DFT results

crystal; space group; functional; volume [Å³ per atom]
Tl3AgMn2Cl8; P-3m1; r²SCAN+U+rVV10; 28.2